Simulation summary

Within HSE06, the In_Ca defect in triclinic C2 Ca1 N2 S2 (P-1, triclinic) (substituted fraction x = 1/6) is found to have a lattice parameter a of 5.931 angstrom, a lattice parameter b of 5.930 angstrom, a lattice constant c of 7.859 angstrom, an average distance from the dopant site to its 4 nearest neighbors of 2.617 angstrom and a relative change in volume per atom of 0.542 %.

Within HSE06, tetragonal Hf1 Pb2 Pt5 (I4/mmm, tetragonal) is found to have a calculated band gap of 0.0 eV.

Within r²SCAN-L, tetragonal ordered Ta4NbMo0.5W0.5 (I4/mmm, tetragonal) is found to have a N(E) within ~0.4 eV of E_F of 1.168 states/eV per atom.

A neutral Zr vacancy (site 2 of 2) in Zr2Ti3NbN6 (Pm) (24-atom cell) was studied in HSE06, where its N(E) within ~0.4 eV of E_F equals 0.270 states/eV per atom.

Within r²SCAN, the Au_Pt defect in orthorhombic Cu3 La2 Pt1 (Fmmm, orthorhombic) (substituted fraction x = 1/6) is found to have a N(E) within ~0.4 eV of E_F of 0.612 states/eV per atom.

The v_In⁰ defect (site 2 of 6) in trigonal ordered In0.75Ga0.25Se0.5S0.5 (P3m1, trigonal) (48-atom supercell, referenced to the pure elements) was studied in rVV10, where its energy of formation equals 2.0 eV.

Within HSE06, a (001)-oriented surface of orthorhombic Ca2 Sr1 Te3 (Immm, orthorhombic) (film 20.4 angstroms in thickness) is found to have an electron affinity χ of 2.8 eV.

A (100)-oriented surface of tetragonal Ca1 Fe1 Sn3 (I4mm, tetragonal) (film 9.4 angstroms in thickness) was studied in PBEsol+DMFT (remark: doubtful: the cells may differ in a second way, such as a distortion that only some of them made, so their differences needn't come from the stated change), where its largest long-lived d-shell local moment in the paramagnetic state equals 1.397 μB.